Calculated properties

| compound | symmetry | method | remark | magnetization M [μB/atom] |
|---|---|---|---|---|
| TlCuZrS$_3$ | Cmcm | r2SCAN | - | 0.00 |
| CuAu7(SeO3)8 | P-1 | optB86b-vdW | - | 0.00 |
| Sr2Ta2O7 | P21/c | r2SCAN | - | 0.00 |
| SmNi₂Si₂ | I4/mmm | r2SCAN | 4f moments left out | 0.00 |
| Cr$_5$B$_4$ | Immm | r2SCAN | - | 0.04 |
| NiCu3 | Pm-3m | r2SCAN | - | 0.00 |
| LiPr$_2$Ni$_2$ | Immm | r2SCAN | 4f moments left out | 0.00 |
| Re$_3$Ge$_7$ | Cmcm | r2SCAN | - | 0.00 |